| compound | symmetry | system | theory | result |
|---|---|---|---|---|
| TlInSeTe | Ima2 | -2% equibiaxial strain in (010) | DFT-PBE | volume per atom 32.0 Å3/atom |
| Ti3AlC2 | P63/mmc | +1.5% biaxial strain in the (0001) plane, other dimensions held | PET-OMat-S (machine-learned potential) | strain energy per atom 6.917 meV/atom; direction-averaged in-plane stress σ$_{ip}$ (positive for tension) 5.620 GPa |
| PdFe$_2$Co | P3m1 | - | WC | net magnetization 1.81 μ_B/atom |
| Cd$_2$SO$_4$ | P2/c | - | mBJ | electron effective mass m* 0.46 m0 |